First-principles data

rev-vdW-DF2 gives the loss of one Cl atom from adsorbed IrCl(CO) to the Ir(111) surface, leaving Ir(CO)* and Cl* a length of the breaking Ir-Cl bond in the transition state of 3.11 angstrom, a rigid-slab imaginary frequency at the first-order saddle point, given as a positive number of 36 cm⁻¹, a net Bader charge of the adsorbate at the transition state of -0.31 e and a ZPE correction to the forward barrier of -0.01 eV.
rev-vdW-DF2 predicts that the dissociation of adsorbed IrCl into Ir and Cl adatoms on Si-terminated IrSi(011) (lattice constants b < a < c) has a length of the breaking Ir-Cl bond in the transition state of 2.75 angstrom, a rigid-slab imaginary frequency at the first-order saddle point, given as a positive number of 63 cm⁻¹, a net Bader charge of the adsorbate at the transition state of -1.29 e and a ZPE correction to the forward barrier of -0.01 eV.
rev-vdW-DF2 gives the elementary step IrCl(CO)₃* + H* → Ir(CO)₃* + HCl* on Al/Ir-terminated IrAl(110) (remark: an earlier saddle may be higher) a length of the breaking Ir-Cl bond in the transition state of 4.31 angstrom, a Cl–H distance in the transition state, forming bond of 1.33 angstrom, a rigid-slab imaginary frequency at the first-order saddle point, given as a positive number of 24 cm⁻¹, a net Bader charge of the adsorbate at the transition state of -0.88 e and a ZPE correction to the forward barrier of -0.01 eV.